formula & symmetry & system & functional & remark & result \\
\hline
β-Ga₂O₃ & #12 & lanthanum dopant on a gallium site, octahedral Ga site, neutral, 1e20 defects/cm³, averaged over directions & HSE06 (partly with r²SCAN force constants) + T-matrix and Boltzmann transport & the same calculation in r2SCAN missed its lab check; probably a little high, from the phonon mesh & reduction of the lattice thermal conductivity at 300 K 29 %; added thermal resistivity at 300 K 25 m K/kW \\
gaseous Rh(SiH3)(CO)4 & - & name: tetracarbonyl(silyl)rhodium & ωB97X-D3(BJ) & - & Hirshfeld charge on the Rh atom 0.15 e; Hirshfeld charge on the silyl ligand -0.10 e; least positive Hirshfeld charge on one carbonyl ligand -0.02 e; most positive Hirshfeld charge on one carbonyl ligand 0.01 e \\
first intermediate in the aqueous cleavage of the Si-F bond of Si(OSiH3)(OH)2-F (a cluster model of fluorinated SiO2) by acid hydrolysis with H3O⁺ & - & 3 further explicit waters, etchant at 1 mol/L, associative path; at this point: adduct & ωB97M-V/SMD//B3LYP-D4 & - & Si-F Wiberg bond order (bond to the leaving group) 0.53; intrinsic atomic orbital charge on the central Si 1.94 e; intrinsic atomic orbital charge on the leaving F -0.63 e \\
(001)-oriented polar orthorhombic Hf₀.₅Zr₀.₅O₂ (space group Pca2_1) between short-circuited (110)-oriented tungsten electrodes & - & 8 cation planes thick, ordered alloy, bcc W strained to fit the film, abrupt single-domain model, polarization counted from cubic fluorite, with Y in place of all the outermost cations and 1/2 O removed for each outermost cation at its top interface & r²SCAN+rVV10 & not checked against measurements & difference between the polarities in the two interfaces' mean electron barrier (polarized up minus down) -1.07 eV; energy difference between the polarities (polarized up minus down) -0.34 J/m²; voltage on the top electrode that makes both polarities equally stable (to first order) 0.35 V \\
O vacancy near the amorphous ZrO₂/amorphous Al₂O₃ interface & - & 0.5 Å into the amorphous Al2O3 from interface 2, at a site bonded to 2 Al + 1 Zr, Fermi level at the VBM of amorphous ZrO2, against O2 molecules & DFT-r2SCAN & one site in one model; a nearby site is lower; a lower state of another sort isn't counted; a lower structure may be missing; not checked against measurements & formation energy (charge +2) 1.07 eV \\
amorphous In-Ga-Zn oxide (In:Ga:Zn = 3:1:2) & - & In atom (bonded to 5 O at 2.04 to 2.64 Å), defect-free, quenched sample 5 & LAK on r²SCAN geometries & such values missed their lab check, which had only other elements; a learned potential made the glass; the sign means little, as η is near 1 & quadrupole coupling C_Q of ¹¹⁵In -298 MHz \\
a-InGaZnO₄ at a low density of 4.75 g/cm³ & - & Ga atom (bonded to 4 O; 3.31 Å from the defect) at an O vacancy (charge +2; the missing O was bonded to 1 In, 1 Ga and 1 Zn; nearest metals Zn at 2.0 Å, In at 2.3 Å, Ga at 2.9 Å, Zn at 3.2 Å and Ga at 3.3 Å) & DFT-r2SCAN & such values missed their lab check; a learned potential made the glass & quadrupole coupling C_Q of ⁷¹Ga -24.7 MHz; field-gradient asymmetry η 0.74 \\
the reaction SiH2SiH2* → 2 SiH2* on Co/Si-terminated CoSi(100) precovered with 12.8 Si per nm² & - & 1.17 nm² cell & r²SCAN+rVV10//rev-vdW-DF2 & the same calculation in rev-vdW-DF2 missed its lab check on clean surfaces' barriers; the surface itself rearranges; the slab's lower magnetic state isn't used & activation barrier from the adsorbed reactant 1.17 eV \\
amorphous oxide of In and Zn in the atomic ratio 1:1 & - & O atom (bonded to 2 In and 2 Zn at 1.93 to 2.27 Å), defect-free, quenched sample 4 & DFT-r2SCAN & such values missed their lab check; a learned potential made the glass & quadrupole coupling C_Q of ¹⁷O -1.00 MHz; field-gradient asymmetry η 0.66 \\
the reaction MoBr4* + AlH2* → AlH2Br* + MoBr3* on Mo(110) & - & - & r²SCAN+rVV10//rev-vdW-DF2 & the same calculation in rev-vdW-DF2 missed its lab check; the barrier may be far too high, as the path may not begin at the reactant's lowest pose; only an estimate, as no saddle converged; a reactant or product has no intact minimum & activation barrier from the separately adsorbed reactants 0.38 eV \\
gaseous Ir(NH2)2 & - & name: diamidoiridium & CCSD(T)//ωB97X-D3(BJ) & not checked against measurements; a ground state's spin is unsure & adiabatic ionization energy 8.09 eV \\
β-SiC & - & lead dopant on a silicon site, neutral & PBEsol (partly with r²SCAN force constants) + T-matrix and Boltzmann transport & the same calculation in r2SCAN missed its lab check; from a small supercell, whose images affect the defect strongly & lattice thermal conductivity at 300 K (1e17 defects/cm³) 477 W/(m K); lattice thermal conductivity at 300 K (1e18 defects/cm³) 448 W/(m K); lattice thermal conductivity at 300 K (1e19 defects/cm³) 348 W/(m K); lattice thermal conductivity at 300 K (1e20 defects/cm³) 163 W/(m K) \\
gas-phase reaction SiCl3(NHEt) → SiCl3(NH2) + C2H4 & - & - & CCSD(T)//PBE0-D3(BJ) & not checked against measurements & activation enthalpy at 298 K (one step) 309.9 kJ/mol \\
hydroxylated m-HfO₂(1̄11) slab with 2.3 singly coordinated and 2.3 bridge-bonded OH groups per nm² of surface & - & N atom (in C9H24HfN3O3; bonded to 2 C and Hf, and to Hf of the surface; one of 2 alike) of the adsorbed product of the step O-Hf(NEtMe)3* + O3 → O-Hf(NEtMe)2(NMeCHMe-OOOH)* (earlier: Hf(NEtMe)4 binds at O-H and loses NEtMe as HNEtMe), coverage 0.76 per nm² & r²SCAN on r²SCAN+rVV10 geometries & the product may have lower forms & Bader charge of N (ground state) -1.30 e; Bader charge of N (with the core hole, counting its charge) -1.21 e; adsorbate's gain of Bader electrons with the core hole (which overstates the charge transfer) 0.22; range of the initial-state N 1s shifts over the like atoms (highest less lowest) 0.19 eV \\
rock salt AlN with Ga on 33.3% of the cation sites & - & stress-free, one quasi-random Al32Ga16N48 cell & HSE06 on r²SCAN+rVV10 geometries & the same calculation in r2SCAN+rVV10 missed its lab check & energy relative to the wurtzite phase 551.5 meV per formula unit \\
HfZrO4 & Pc & interstitial Ag, an ordered alloy, in the lowest form on its migration path & DFT-HSE06 & a rival form or path lies close; not checked against measurements & lowest principal value of the elastic dipole (positive if it expands the crystal) (charge +1, Fermi level at the valence band top) 19.8 eV; middle principal value of the elastic dipole (positive if it expands the crystal) (charge +1, Fermi level at the valence band top) 22.3 eV; highest principal value of the elastic dipole (positive if it expands the crystal) (charge +1, Fermi level at the valence band top) 28.9 eV \\
hexagonal Ru & #194 & suspended 1.21 nm diameter [21̄1̄0]-oriented nanowire, 23 atoms per repeat & RPBE on rescaled r²SCAN geometries & not checked against measurements & excess energy over the bulk crystal (0 K) 0.787 eV/atom; excess energy per nominal surface area (0 K) 2.76 J/m² \\
gas-phase reaction RhCp(C2Me2)(CO) → RhCp(C2Me2) + CO & - & C2Me2: 2-butyne & PBE0-D3(BJ) & not checked against measurements & bond dissociation enthalpy at 298 K 135.9 kJ/mol; reaction entropy at 298 K and 1 bar 156 J/(mol K) \\
beta-Si₃N₄ & #176 & silicon-site vacancy, charge -3, spin 1/2, about Cs symmetry, nucleus: N with 3 Si at 1.73 Å, 2.81 Å from the atom with the most spin & DFT-HSE06 & - & isotropic ¹⁴N hyperfine coupling a 1.44 MHz; axial ¹⁴N hyperfine coupling b (A∥ = a + 2b) 0.91 MHz; quadrupole coupling eQVzz/h of ¹⁴N -2.57 MHz; field-gradient asymmetry η 0.09; net spin on the atom (in its Voronoi cell) 0.013 electrons; net s spin on the atom (in its PAW sphere) 0.001 electrons \\
fluorinated rutile SnO2(110), with 4.7 terminal F and 4.7 bridging F per nm², after adsorbing 1.6 HF per nm² & - & removal of one surface atom as H2O(g), 1.29 nm² cell & rev-vdW-DF2//r²SCAN+rVV10 & not checked against measurements; an upper bound; sensitive to the slab's thickness & removal energy (at the easiest site found, with any ligands taken from the surface) 4.00 eV \\
post-reaction complex for the gas-phase ligand metathesis BCl₃ + Al(C₂H₅)₃ → BCl₂CH₂CH₃ + Al(C₂H₅)₂Cl & - & singlet & ωB97M-V//ωB97X-D3(BJ) & not checked against measurements & enthalpy at 298 K relative to the separated reactants -176.1 kJ/mol \\
regular Al-Sn bond near the interface of amorphous Al2O3 on SnO(001) & - & 0.7 Å into the SnO from interface 1, total charge 0, reaction: Al-Sn + H2 → Al-H + H-Sn & HSE06+D3(BJ) & one path at one site in one model; not checked against measurements & energy of the transition state relative to the neutral site alone and H2 in the gas 2.59 eV; energy of the final state relative to the neutral site alone and H2 in the gas 2.28 eV \\
clean W(110) & - & one impact of a neutral 25 eV F atom, incident along the normal, on a line that passes 0.87 Å from W at the top and 0.84 Å from W 2.1 Å below the top, slab at 0 K, at the moment of the greatest force on the projectile & DFT-r2SCAN & not checked against measurements; one trajectory, not a mean & potential energy (relative to the slab at rest and the projectile far away) 12.69 eV \\
amorphous In-Ga-Zn-O (In:Ga:Zn = 1:3:2) & - & O atom (bonded to 2 In, 1 Ga and 1 Zn; 3.50 Å from the defect) at an O vacancy (charge +2; the missing O was bonded to 2 In, 1 Ga and 1 Zn; nearest metals Ga at 2.1 Å, In at 2.3 Å, Zn at 2.5 Å, In at 2.7 Å and Ga at 3.6 Å) & HSE06 on r²SCAN geometries & such values missed their lab check; a learned potential made the glass; includes a lasting rearrangement of the glass & quadrupole coupling C_Q of ¹⁷O -1.57 MHz \\
CH₂C/MoSi₂(110) (tetragonal phase, Mo/Si-terminated) & - & - & rev-vdW-DF2 & - & shortest bond from adsorbate C to surface Si 1.88 Å; shortest bond from adsorbate C to surface Mo 2.29 Å; C-C bond length within the adsorbate 1.41 Å; C-H bond length within the adsorbate 1.09 Å \\
orthorhombic Ca-Ir-Sn compound CaIrSn₂ & #63 & r2SCAN structure, axes a < c < b & r²SCAN + SOC + Boltzmann transport with a constant mean free path & not checked against measurements & transverse orbital magnetoresistance Δρ/ρ (averaged over three axes, with field times mean free path at 100 T nm) 1.7 %; transverse orbital magnetoresistance Δρ/ρ (averaged over three axes, with field times mean free path at 1000 T nm) 42 %; longitudinal orbital magnetoresistance Δρ/ρ (averaged over three axes, with field times mean free path at 100 T nm) 0.37 %; longitudinal orbital magnetoresistance Δρ/ρ (averaged over three axes, with field times mean free path at 1000 T nm) 8.1 % \\
reaction Al(acac)* → Al* + acac* on Al/Sc-terminated Al3Sc(111) & - & acac: acetylacetonate & RPBE//rev-vdW-DF2 & this method puts whole depositions too far uphill & reaction energy (each species adsorbed separately) 0.40 eV \\
gaseous Hf(NH2)2 & - & name: diamidohafnium & ωB97X-D3(BJ) & - & Hirshfeld charge on the Hf atom 0.36 e; Hirshfeld charge on each amido ligand -0.18 e \\
[Sc(SO₄)(H₂O)₅]⁺ cation in water & - & pentagonal bipyramidal, singlet, ligand bound by 2 sulfuryl O; ligand, in any protonation state: sulfate & ωB97M-V/SMD//B3LYP-D4 with 12 explicit outer waters & - & total intrinsic atomic orbital charge on the outer waters 0.53 e \\
electron-induced heterolytic cleavage TiBr₄ → TiBr₃⁺ + Br⁻ in the gas phase & - & - & CCSD(T)//ωB97X-D3(BJ) & not checked against measurements; some of this molecule's thresholds have a large triples correction & thermochemical threshold energy at 0 K 8.59 eV \\
gas-phase dissociative ionization e⁻ + AsCl2(NHtBu) → AsCl(NHtBu) + Cl⁺ + 2 e⁻ & - & - & ωB97M-V//ωB97X-D3(BJ) & not checked against measurements & thermochemical threshold energy at 0 K 16.32 eV \\
amorphous In-Ga-Zn-O (In:Ga:Zn = 4:1:1) & - & In atom (with a share of the trapped electrons; neighbours O at 2.21, 2.28, 2.32, 2.33 and 2.36 Å; nearest metal Ga at 3.23 Å; 1.97 Å from the defect) at an O vacancy (charge 0; the missing O was bonded to 3 In and 1 Zn; nearest metals In at 1.9 Å, In at 2.0 Å, In at 2.4 Å, Zn at 2.7 Å and Ga at 3.6 Å) & HSE06 ΔSCF on r²SCAN geometries & not checked against measurements; a learned potential made the glass; it may ionize in a larger cell & core-level In 3d binding-energy shift (relative to its element's mean in the defect-free film) -0.57 eV \\